DFT results

formula; case; method; remark; result
O vacancy with added N near the interface of orthorhombic Hf0.5Zr0.5O2(100) on amorphous Al2O3; 0.7 Å into the a-Al2O3 from interface 1; HSE06; "one site in one model; the defect moves or rebonds away from this site; this method missed its lab check"; isotropic N-14 hyperfine coupling of the atom with the most spin (charge state +2) 19.1 MHz
O vacancy with 2 N in place of 2 O beside it near the interface of orthorhombic Hf0.5Zr0.5O2(100) on amorphous SiO2; orthorhombic Hf0.5Zr0.5O2 side, distance to interface 1 = 0.7 Å; HSE06; "one site in one model; involves a charge at which two N have bonded as N2 or its anion; this method missed its lab check"; isotropic N-14 hyperfine coupling of the atom with the most spin (charge state +5) 38.4 MHz
Ga substituting for Al near the interface of Al2O3 on Al0.25Ga0.75N(0001); 1.2 Å into amorphous Al2O3 from interface 2 (N face, (000-1), of Al0.25Ga0.75N), site bonded to 1 N + 4 O; HSE06; "one site in one model; this method missed its lab check"; isotropic N-14 hyperfine coupling of the atom with the most spin (charge state +1) 29.9 MHz
N_O defect near the interface between amorphous Al2O3 and the amorphous InGaZnO4 beneath it; 0.6 Å deep in the a-InGaZnO4 layer measured from interface 2, bonded to 1 Al, 1 Ga and 1 In; HSE06; "one site in one model; this method missed its lab check"; isotropic N-14 hyperfine coupling of the atom with the most spin (charge state +2) 42.6 MHz
O interstitial near where HfO2 meets the (0001) face of GaN; 1.0 Å into the amorphous HfO2 from interface 1, the Ga face, (0001), of GaN against HfO2, bonded to 2 Ga + 1 N at charge +2, bonded to 1 Ga + 2 Hf at charge -2; HSE06; "one site in one model; its depth differs with its charge; this method missed its lab check"; isotropic N-14 hyperfine coupling of the atom with the most spin (charge state +2) 20.9 MHz
near-interface V_Ga, fully strained (pseudomorphic) Al0.25Ga0.75N on GaN(0001); 1.6 Å deep on the Al0.25Ga0.75N side of interface 1 with Ga-polar (0001) GaN, 4 N neighbours; HSE06; "one site in one model; the defect moves or rebonds away from this site; this method missed its lab check"; isotropic N-14 hyperfine coupling of the atom with the most spin (charge state +4) 30.4 MHz
N_O defect near the interface between amorphous HfO2 and the amorphous InGaZn4O7 beneath it; 1.9 Å deep in the a-InGaZn4O7 layer measured from interface 2, bonded to 1 Ga, 1 In and 2 Zn; HSE06; "one site in one model; this method missed its lab check"; isotropic N-14 hyperfine coupling of the atom with the most spin (charge state +4) 46.9 MHz
O vacancy with 2 N in place of 2 O beside it near the interface of monoclinic HfO2(001) on amorphous SiO2; m-HfO2 side of interface 1, defect-interface separation 0.7 Å; HSE06; "one site in one model; this method missed its lab check"; isotropic N-14 hyperfine coupling of the atom with the most spin (charge state +1) 30.6 MHz
interstitial N near the interface of SiO2 on Si3N4; 3.1 Å into the amorphous Si3N4 from interface 1, bonded to 1 N + 2 Si at charge +1, bonded to 3 Si at charge -3; HSE06; "one site in one model; this method missed its lab check"; isotropic N-14 hyperfine coupling of the atom with the most spin (charge state 0) 26.2 MHz
N_O defect near the interface between amorphous Al2O3 and the amorphous InGa3Zn2O8 beneath it; 0.2 Å deep in the a-InGa3Zn2O8 layer measured from interface 1, bonded to 1 Al, 1 Ga and 1 Zn; HSE06; "one site in one model; this method missed its lab check"; isotropic N-14 hyperfine coupling of the atom with the most spin (charge state 0) 28.6 MHz